Computed values

DFT-HSE06 predicts that the (100) surface of LaScTiIr2 (I-4m2) (8.5 Å film) (remark: doubtful: it includes the strain energy of another functional's geometry) has a surface energy γ of 1.4 J/m².
PET-MAD-S 1.6 (machine-learned potential) gives orthorhombic Zn3CdMgTe5 (Imm2) a formation energy per atom of -0.7 eV/atom.
DFT-HSE06 gives a neutral native tin interstitial (Sn_i) in trigonal SnGe5 (P-3m1) (36-site supercell) (remark: doubtful: the cell, or its vacuum, may be too small for this result) a density of states within about 0.4 eV of the Fermi energy of 0.148 states/eV per atom.
PET-OMat-S (machine-learned potential) gives monoclinic Co16MoFe (C2/m) a K_0 of 178 GPa.
DFT-r2SCAN gives orthorhombic AlSc6N7 (Immm) a lattice constant a of 3.133 Å, a unit-cell edge length b of 4.470 Å and a c-axis length of 21.94 Å.
DFT-PBEsol predicts that a (100)-oriented surface of tetragonal BaCuSF (barium copper sulfur fluoride) (P4/nmm) (12.1 Å slab) has an EA of 1.7 eV.
DFT-HSE06 gives hexagonal Zn3RhCa2 (P63/mmc) a density of states within about 0.4 eV of the Fermi energy of 0.426 states/eV per atom.
r2SCAN+D3(BJ) gives a substitutional silicon impurity at the gallium site (Si_Ga) in rhombohedral GaPtMg2O6 (R3) (on 1 of 4 sublattice sites) a substitution energy of -3.1 eV.
r2SCAN+D3(BJ) gives Hf3Ta2Se10 (C2/m) a lattice constant a of 31.55 Å, a unit-cell edge length b of 3.636 Å, a c-axis length of 6.223 Å, a ρ of 7.849 g/cm3, an average distance from each atom to its closest neighbor of 2.621 Å and a lattice parameter β (conventional cell) of 90.28 deg.
DFT-PBEsol gives a (100)-oriented surface of tetragonal AlTiZrSc (P4/nmm) (8.3 Å slab) a work function of 3.6 eV.
SCAN gives trigonal SnLiRbBr6 (P312) (remark: doubtful: it includes the strain energy of another functional's geometry) a formation energy per atom of -1.4 eV/atom.
DFT-PBEsol gives a substitutional phosphorus impurity at the lead site (P_Pb) (3-fold site) in tetragonal Pb3O4 (red lead) (P42/mbc) (on 1 of 12 sublattice sites) a substitution energy of -0.8 eV.
DFT-HSE06 gives tetragonal AlMoNbTi (P4mm) a density of states within about 0.4 eV of the Fermi energy of 0.373 states/eV per atom.
rMS-RPBEl gives a neutral vanadium-on-aluminum antisite defect (site 2 of 2) in orthorhombic Al3V12Ge (Pmmm) (32-atom cell, chemical potentials of the pure elements) (remark: doubtful: it includes the strain energy of another functional's geometry) a formation enthalpy of 0.2 eV.
PET-OMAD-S+D3(BJ) (machine-learned potential) gives a substitutional zirconium impurity at the hafnium site (Zr_Hf) in monoclinic HfS3 (hafnium trisulfide) (P21/m) (on 1 of 12 sublattice sites) a substitution energy of -0.1 eV.
DFT-r2SCAN gives orthorhombic Ga2PtLa (Cmcm) a formation energy per atom of -1.0 eV/atom.